Calculated properties

Compound  System  Method  Ti-H Mayer bond index for the longer of the additional bonds between the reactant fragments  net charge of the first reactant fragment from Hirshfeld population analysis [e]
product complex of the vapor-phase ligand redistribution TiH$_2$F$_2$ + SiH$_4$ → TiH$_3$F + SiH$_3$F  singlet state  ωB97X-D3(BJ)  0.24  -0.22